Simulation summary

According to HSE06, substitutional In on the Mg site in cubic Mg1 Se4 Zn3 (space group P-43m) (ordered alloy) has a distance between In and its nearest neighbor Se in the +1 charge state of 2.56 angstrom and an off-centre displacement of the In atom at charge +1 of 0.00 angstrom.